* monoclinic ZrO<sub>2</sub>, complex of Sr at the Zr position and Si at the Zr position, charge -2, atom: Sr with 7 O at 2.26 to 2.53 Å, part of the defect: r²SCAN Bader charge of Sr (ground state) 1.59 e
* α-quartz SiO2(10-10) with 7.6 vicinal silanols per nm², etch step (*O)SiF3 + HF(g) + NH3(g) → *OH + NH3(g) + SiF4(g) (HF breaking the last Si-O back bond, with NH3 as the proton's relay; once the site has reacted with 2 HF), 1.31 nm² cell: HSE06-D3(BJ)//r2SCAN+rVV10 with a ωB97M-V cluster correction (remark: r2SCAN+rVV10 missed its lab check on barriers; a better way to the gas may need less; a higher saddle may lie on the way; a proton is already shared or passed in the adsorbed state) overall barrier (largest rise from any state to a later one, desorption included) 1.57 eV
* amorphous multicomponent oxide with In, Ga and Zn cations in a mole ratio of 1:1:2, Zn atom (bonded to 4 O; 3.99 Å from the defect) (the higher in coupling of 2 such) at interstitial H (charge -1; as H on metal; nearest metals Ga at 1.6 Å, In at 2.2 Å, Zn at 2.6 Å, Zn at 2.7 Å and Ga at 3.6 Å): r²SCAN (remark: such values missed their lab check; a learned potential made the glass; usually not the lowest form at this charge; includes a lasting rearrangement of the glass; the sign means little, as η is near 1) quadrupole coupling C_Q of ⁶⁷Zn -15.5 MHz, field-gradient asymmetry η 0.91
* Ge in Fd-3m, cleavage along the (111) plane, cleaved between layers 2.46 Å apart, reconstructed surface cell 4.02 × 6.96 Å: HSE06 on r2SCAN geometries (remark: not checked against measurements) relaxed work of separation (both faces together, for the lowest structure found in r2SCAN) 2.25 J/m²
* cubic La<sub>2</sub>O<sub>3</sub>, Ag at an interstitial site, under the most favourable growth conditions for the dopant, Δμ_Ag = 0 eV relative to the elemental phase: r2SCAN with HSE06 band edges (remark: a lower state may be missing; not checked against measurements) formation energy with Fermi level at valence band top (charge +3) -1.67 eV, formation energy with Fermi level at valence band top (charge +2) -1.03 eV, formation energy with Fermi level at valence band top (charge +1) -0.14 eV, formation energy with Fermi level at valence band top (charge 0) 3.98 eV, formation energy with Fermi level at valence band top (charge -1) 7.71 eV, formation energy with Fermi level in mid gap 2.32 eV
* clean TiN(100) surface after addition of 8.4 F/nm², recoil ejection of TiF from the surface, 10.97 eV of recoil energy imparted along the outward normal to the entire TiF moiety, attached via 5 Ti–N bonds with its Ti lying 1.77 Å beneath the topmost atom, 0.71 nm² simulation cell, 0 K, single run: r2SCAN molecular dynamics gain in potential energy (at 85.65 fs) 5.91 eV, gain in potential energy (at 102.09 fs) 6.71 eV, gain in potential energy (at 121.74 fs) 7.47 eV, gain in potential energy (at 144.2 fs) 8.11 eV, gain in potential energy (at 169.46 fs) 8.02 eV
* P4̅m2 InAlP<sub>2</sub> with Te at 1.4×10²¹ cm⁻³ on 6.25% of P sites, ordered alloy, periodically repeated neutral dopants, lattice constants fixed at the undoped r2SCAN values, no SOC: TASK on r2SCAN geometries (remark: not checked against measurements) shift of the valence band edge on doping (aligned at the host's cores) -0.070 eV, spectral weight kept by the valence band edge 99 %, share of the valence band edge on Te 6.8 %
* amorphous In-Ga-Zn oxide (In:Ga:Zn = 5:1:6), O atom (bonded to 1 In, 1 Ga and 2 Zn; to 1 In and 3 Zn without the defect; 3.34 Å from the defect) at an O vacancy (charge +2; the missing O was bonded to 4 Zn; nearest metals Zn at 2.0 Å, Zn at 2.1 Å, Zn at 2.1 Å, Zn at 2.3 Å and Ga at 3.3 Å): r²SCAN (remark: not checked against measurements; a learned potential made the glass; without the cell's charged background, about 0.2 eV higher per unit of positive charge; with the core hole its sign may differ) initial-state O 1s binding-energy shift (relative to its element's mean in the defect-free film) -0.24 eV, initial-state O 1s binding-energy shift (relative to the same atom without the defect) 0.38 eV
* SiH<sub>3</sub>SiH<sub>2</sub> on Si-terminated NbSi<sub>2</sub>(10-12) with 5.2 I atoms per nm² preadsorbed, simulation cell of 1.53 nm² in the surface plane: optB88-vdW//rev-vdW-DF2 (remark: the same calculation in rev-vdW-DF2 missed its lab check on clean surfaces; the layer rearranges into a higher form than its reference, and a lower one may exist) formation energy (against SiH4(g) and H2(g)) -0.77 eV
* clean Ir(111) surface, band of the bend of CH bonded to two C and Ru (mixed with the C-C stretch of CH bonded to two C and Ru; the 4th highest in wavenumber of 6 such; 2 modes per cell) at the reacting site after the step RuCp2 → Ru(C5H5)* + C5H5*, lateral cell size 1.0 nm²: r2SCAN+rVV10 (remark: such values missed their lab check in r2SCAN+rVV10; the product may have lower forms) harmonic wavenumber (intensity-weighted mean) 1019 cm-1, harmonic wavenumber with D in place of H 781 cm-1
* O-vacancy defect near the SiO<sub>2</sub>–4H-SiC(1-100) interface, z = 1.3 Å into a-SiO<sub>2</sub> (z = 0 at interface 1), bonding neighbors: 2 Si: HISS (remark: one site in one model; its rebonding leaves an atom further out short of a bond; not converged with the cell's size; the same calculation in HSE06 missed its lab check) effective correlation energy U (charge +1) -1.81 eV
* a-Ta<sub>2</sub>O<sub>5</sub> surface with OH coverage of 4.7 nm⁻², etch step *Ta + *OH + HF(g) → *Ta-F + H2O(g) (HF turning OH into H2O), Ta site with six starting O neighbours at 1.90, 1.90, 1.90, 2.04, 2.09, 2.10 Å, cell area 1.27 nm²: r2SCAN+rVV10 (remark: one patch of a glass that a learned potential made; the surface is metastable, as it has a lower form) change in the cell's outward dipole (after the step, with any gaseous product gone, from the surface before the step) -0.22 e Å
* β-Si<sub>3</sub>N<sub>4</sub>(0001) functionalized with NH<sub>2</sub> at 6.0/nm² and NH at 6.0/nm², band of the free N-H stretch of hydrogen-bonded NH2 bonded to Hf and Si (one mode per cell) at the reacting site after the step N-H* + HfBr4 → N-HfBr3* + HBr, lateral cell size 1.5 nm²: GGA-PBEsol (remark: not checked against measurements; the product may have lower forms) infrared intensity (per cell, field normal to the surface) 13 km/mol
* Zn<sub>4</sub>SeS<sub>3</sub> in P-43m, W at the Zn position, chemically ordered alloy: HSE (remark: spin-orbit coupling matters here, and is left out; less sure for a partly filled d or f shell; the host's gap may be too narrow) transition level above valence band (+2/+1) 1.43 eV, transition level below conduction band (+2/+1) 1.60 eV, transition level above valence band (+1/0) 2.06 eV, transition level below conduction band (+1/0) 0.97 eV
* β-Ga<sub>2</sub>O<sub>3</sub>, complex of Fe at the Ga position and Al at the Ga position, charge +1, spin 2, on the Ga site with 6 O at a mean 2.00 Å and the Ga site with 6 O at a mean 2.00 Å, about C1 symmetry: HSE (remark: the ground state is unsure) net spin on all the Al atoms 0.00 electrons, net spin on all the Fe atoms 3.65 electrons, net spin on all the Ga atoms 0.03 electrons, net spin on all the O atoms 0.32 electrons
* 4H-SiC in P6<sub>3</sub>mc, complex of F at an interstitial site and Cl at the C position, 4H polytype, charge -1, spin 1/2, on the hexagonal site of C, about C1 symmetry, nucleus: Si with 4 C at 1.88 to 1.90 Å and 1 Si at 2.64 Å, 2.64 Å from the atom with the most spin: r2SCAN on HSE06 geometries (remark: rough, as it's sensitive to the k-mesh; the isotropic part lacks core polarization) isotropic ²⁹Si hyperfine coupling a 1.60 MHz, axial ²⁹Si hyperfine coupling b (A∥ = a + 2b) -1.37 MHz
* baddeleyite-type HfO<sub>2</sub>, complex of Ti at the Hf position and S at the O position, q = +2, 3-fold coordinated O site, host O–Hf bond lengths 2.04–2.14 Å: r²SCAN Bader charge of O (one atom 1.9 Å from the defect's centre) -1.20 e, Bader charge of O (one atom 2.2 Å from the defect's centre, the lower in value of 2 sorts there) -1.33 e, Bader charge of O (one atom 2.2 Å from the defect's centre, the higher in value of 2 sorts there) -1.27 e, Bader charge of O (one atom 2.7 Å from the defect's centre) -1.30 e, Bader charge of Hf (one atom 2.8 Å from the defect's centre) 2.61 e, Bader charge of O (one atom 2.9 Å from the defect's centre) -1.28 e
* wurtzite GaN in P63mc, B on Ga's site next to Cd on Ga's site, charge -1, C1 symmetry, local vibrational mode: the 6th highest of 7, in a phonon gap: r²SCAN share of the mode's kinetic energy (on the defect's B) 0.28, share of the mode's kinetic energy (on an N 1.69 Å from the defect's B) 0.14, share of the mode's kinetic energy (on an N 1.65 Å from the defect's B) 0.14, share of the mode's kinetic energy (on an N 1.71 Å from the defect's B) 0.14, share of the mode's kinetic energy (on an N 1.57 Å from the defect's B) 0.09, angle of the motion from the c axis (for the defect's B) 34 degrees
* bare Ta(110), ordered monolayer of the alkyne C14H26 (R-C≡CH → RCC* + ½ H2, R = dodecyl), 3.72 molecules per nm², 2 per cell: r2SCAN+rVV10 on rev-vdW-DF2 geometries (remark: this kind of calculation missed its lab check; such changes were mostly too negative) change in work function on coating -1.14 eV
* amorphous Ga-Zn oxide (Ga:Zn = 1:5), Zn atom (bonded to 4 O; 3.90 Å from the defect) at an O vacancy holding two H (charge +2; as one H on metal and a hydroxyl; the missing O was bonded to 4 Zn; nearest metals Zn at 1.9 Å, Zn at 1.9 Å, Zn at 2.3 Å, Zn at 2.9 Å and Zn at 3.1 Å): HSE06 on r2SCAN geometries (remark: such values missed their lab check; a learned potential made the glass) quadrupole coupling C_Q of ⁶⁷Zn -44.4 MHz
* HfSiO4 in I41/amd, Al on Si's site next to La on Hf's site, charge -1, spin 1/2, about C1 symmetry, nucleus: La with 8 O at 2.30 to 2.48 Å, part of the defect, 4.8 Å from the atom with the most spin: PBEsol on HSE06 geometries net spin on the atom (in its Voronoi cell) 0.013 electrons
* diamond cubic Si, complex of a substitutional Te atom and a substitutional Sb atom, overall spin moment 0 μB when the defect charge is +3, 1 μB when it is +2: HSE (remark: the pair isn't bound at some charges) mass-weighted displacement ΔQ between the charge states (+3/+2) 3.25 amu^½ Å, largest displacement of an atom between the charge states (+3/+2) 0.28 Å
* Si dangling-bond defect backed by Ge, O and Si, one each, near the interface of HfO<sub>2</sub>/SiO<sub>2</sub> on Si<sub>0.5</sub>Ge<sub>0.5</sub>(001) strained to Si, 0.7 Å into the Si0.5Ge0.5 from interface 1, the upper (001) face of Si0.5Ge0.5 against SiO2, total charge 0, reaction: Si• + HF → Si-F + H: HISS (remark: one path at one site in one model; an end point may not be fully relaxed; not checked against measurements) reaction energy from separated reactants to separated products -0.16 eV
* CH<sub>2</sub>CH<sub>2</sub>CH<sub>2</sub>CHCH ring adsorbed on Pt(111): rev-vdW-DF2 zero-point energy change on adsorption 0.01 eV, net Bader charge on the adsorbate 0.13 e, work function change on adsorption (one adsorbate per 1.29 nm²) -0.79 eV, highest harmonic wavenumber of the adsorbate 2996 cm-1